With r²SCAN, we obtain for Ca3Zn11 (Immm, orthorhombic) an unscreened free-electron (Drude) plasma energy of 4.66 eV, a minimum unscreened ħω_p over polarizations of 4.17 eV, an energy of the lowest-lying plasmon of 11.54 eV, a plasmonic figure of merit −ε′/ε″ at 633 nm of 0.84, a solar-weighted absorptance of an optically thick sample of 28 % and a luminous transmittance of a 10 nm thick film of 24 %.
With r²SCAN, we obtain for MgRh2Sr2 (Immm, orthorhombic) an unscreened free-electron (Drude) plasma energy of 3.86 eV, a minimum unscreened ħω_p over polarizations of 3.14 eV, an energy of the lowest-lying plasmon of 6.15 eV, a plasmonic figure of merit −ε′/ε″ at 633 nm of 0.08, a solar-weighted absorptance of an optically thick sample of 48 % and a luminous transmittance of a 10 nm thick film of 35 %.
Calculations on Cu2TaZn (P4/mmm, tetragonal) with r²SCAN yield an unscreened free-electron (Drude) plasma energy of 7.08 eV, a minimum unscreened ħω_p over polarizations of 5.93 eV, an energy of the lowest-lying plasmon of 16.40 eV, a plasmonic figure of merit −ε′/ε″ at 633 nm of 0.89, a solar-weighted absorptance of an optically thick sample of 33 % and a luminous transmittance of a 10 nm thick film of 50 %.
Calculations on BiHfSe (P3m1) with r²SCAN+rVV10 yield an unscreened free-electron (Drude) plasma energy of 3.93 eV, a minimum unscreened ħω_p over polarizations of 0.82 eV, an energy of the lowest-lying plasmon of 17.13 eV, an interband absorption edge of 0.72 eV, a solar-weighted absorptance of an optically thick sample of 47 % and a luminous transmittance of a 10 nm thick film of 34 %.
With r²SCAN, we obtain for GaHf2Pt9 (P4/mmm, tetragonal) an unscreened free-electron (Drude) plasma energy of 2.82 eV, a minimum unscreened ħω_p over polarizations of 2.60 eV, an energy of the lowest-lying plasmon of 13.43 eV, a solar-weighted absorptance of an optically thick sample of 44 %, a luminous transmittance of a 10 nm thick film of 13 % and a hyperbolic bandwidth of 0.00 eV.
Calculations on C2In2Nb3Ti (P3m1, trigonal) with r²SCAN yield an unscreened free-electron (Drude) plasma energy of 3.09 eV, a minimum unscreened ħω_p over polarizations of 2.02 eV, an energy of the lowest-lying plasmon of 16.94 eV, a solar-weighted absorptance of an optically thick sample of 47 %, a luminous transmittance of a 10 nm thick film of 23 % and a hyperbolic bandwidth of 0.00 eV.
Calculations on In5MgPd6 (Cmmm, orthorhombic) with r²SCAN yield an unscreened free-electron (Drude) plasma energy of 7.27 eV, a minimum unscreened ħω_p over polarizations of 7.14 eV, an energy of the lowest-lying plasmon of 11.67 eV, a plasmonic figure of merit −ε′/ε″ at 633 nm of 1.7, a solar-weighted absorptance of an optically thick sample of 27 % and a luminous transmittance of a 10 nm thick film of 58 %.
With r²SCAN, we obtain for AgAl3La2Pt4 (P-4m2, tetragonal) an unscreened free-electron (Drude) plasma energy of 4.09 eV, a minimum unscreened ħω_p over polarizations of 2.94 eV, an energy of the lowest-lying plasmon of 12.44 eV, a plasmonic figure of merit −ε′/ε″ at 633 nm of 0.41, a solar-weighted absorptance of an optically thick sample of 39 % and a luminous transmittance of a 10 nm thick film of 37 %.